Simulation summary

crystal & symmetry & lab value & theory & result \\
\hline
Ir2YK3Te6 & C2/m, monoclinic & - & r2SCAN+rVV10 & ρ_calc 6.24 g/cc; energy above the convex hull of competing phases 140 meV per atom; atomisation energy per atom 3.95 eV/atom \\
LuCsO2 & P6_3/mmc, hexagonal & LuCsO2 (phase not stated): density = 7.8 g/cm³ & DFT (r2SCAN) & ρ_calc 8.00 g/cc; energy above the convex hull of competing phases 5 meV per atom; atomisation energy per atom 5.54 eV/atom \\
TaCrMn2O6 & R32, rhombohedral & - & r2SCAN+U & ρ_calc 6.53 g/cc \\
Ta4VW2Sn2 & I4/mmm & - & DFT (r2SCAN) & ρ_calc 14.12 g/cc; energy above the convex hull of competing phases 220 meV per atom; atomisation energy per atom 6.44 eV/atom; DOS(EF) 0.69 per eV per atom \\
W17TiEuS35 & P3m1, trigonal & - & r2SCAN+rVV10 & ρ_calc 7.46 g/cc; energy above the convex hull of competing phases 53 meV per atom; atomisation energy per atom 5.72 eV/atom \\
Ga3Ir3Ge4 & Im-3m, cubic & - & DFT (r2SCAN) & ρ_calc 10.79 g/cc; atomisation energy per atom 4.94 eV/atom; DOS(EF) 0.278 per eV per atom \\
FeCsTe2 & I4/mcm, tetragonal & - & r2SCAN+rVV10 & ρ_calc 5.21 g/cc; energy above the convex hull of competing phases 94 meV per atom; atomisation energy per atom 3.26 eV/atom \\
CdAl2GeAs4 & I-4 & - & r2SCAN+rVV10 & ρ_calc 4.71 g/cc; energy above the convex hull of competing phases 31 meV per atom; atomisation energy per atom 3.48 eV/atom \\
Sr6Ca2As2Te5 & R-3m & - & r2SCAN+rVV10 & ρ_calc 4.43 g/cc; energy above the convex hull of competing phases 1 meV per atom; atomisation energy per atom 4.14 eV/atom \\
HgRa3Na2As2S2 & P-3m1, trigonal & - & DFT (r2SCAN) & ρ_calc 5.62 g/cc; energy above the convex hull of competing phases 11 meV per atom; atomisation energy per atom 3.18 eV/atom \\
BaSr8CaSi4Se8 & Pmn21 & - & DFT (r2SCAN) & ρ_calc 4.07 g/cc; energy above the convex hull of competing phases 37 meV per atom; atomisation energy per atom 4.42 eV/atom \\
RbCuTe & P4/nmm & - & r2SCAN+rVV10 & ρ_calc 5.34 g/cc; energy above the convex hull of competing phases 96 meV per atom; atomisation energy per atom 3.07 eV/atom \\